Simulation summary

Compound; Symmetry; Case; Method; Remark; Magnetic moment per atom [Bohr magnetons per atom]; experiment
Cu3Nb2O8; P-1; (0 0 1) surface plane, 17.3 Å thin film; r²SCAN; not the ground state; 0.23; -
FePd2Pt2; Cm; -; HSE12; -; 1.02; -
Fe3Al; I4/mmm; -; HISS; doubtful: the run may have ended in a false, metastable or unconverged electronic or spin state; 2.02; Fe3Al (Fm-3m): saturation moment per atom = 1.3 μB
trirutile Cr2WO6; -; (1 0 0) surface plane, 4.6 Å thin film; r²SCAN; not the ground state; 0.67; -
Cs2MnBr6; Fm-3m; (1 1 1) surface plane, 12.2 Å thin film; HISS; -; 0.33; -
Nd2CN2O2; P-3m1; -; PBEsol+SOC; -; 0.84; -
Co3PdNi2; P4/mmm; (1 1 0) surface plane, 7.1 Å thin film; GGA-PBEsol; -; 1.19; -
CrPd2Au6; C2/m; -; r²SCAN+rVV10; not the ground state; 0.46; -